Simulation summary

Calculations on an O atom (bonded to 1 In, 1 Ga and 1 Zn; to 1 In, 1 Ga and 2 Zn without the defect; 3.15 Å from the defect) at interstitial H (charge -1; as a hydroxyl; nearest metals Zn at 2.4 Å, Zn at 2.4 Å, Zn at 2.4 Å, Zn at 2.9 Å and Zn at 3.0 Å) in a-InGaZnO4 with LAK on r2SCAN geometries (remark: such values missed their lab check; a learned potential made the glass; metals trap two of the electrons, and in HSE06 such forms are almost never as stable as charge +1; includes a lasting rearrangement of the glass) yield a quadrupole coupling C_Q of ¹⁷O of 4.49 MHz.